Task: estimate the v2-sregTM result for Ni6Sc2B (space group Fm-3m, no. 225) (remark: doubtful: the average over energy may be far from the value at the Fermi level itself, and can even change the other way).
Answer: density of states within about 0.2 eV of the Fermi level 0.702 states/eV per atom

Task: estimate the DFT (PBEsol) result for SnAg3 (space group P63/mmc, no. 194) ((10-10) biaxial strain, ε = +0.8%) (remark: doubtful).
Answer: density of states within about 0.2 eV of the Fermi level 0.272 states/eV per atom

Task: estimate the DFT (PBEsol) result for InWV (space group P3m1, no. 156).
Answer: density of states within about 0.2 eV of the Fermi level 0.312 states/eV per atom and mean Fermi velocity 4.653 10⁵ m/s

Task: estimate the hybrid DFT (HSE06) result for Mn5Si2Al (space group I4/mmm, no. 139) (remark: doubtful: it relaxed to a cell whose proportions differ from the given one's by over 8%).
Answer: density of states within about 0.2 eV of the Fermi level 0.317 states/eV per atom, spin polarisation near the Fermi level -32.19 % and largest spin moment on one atom 4.041 μB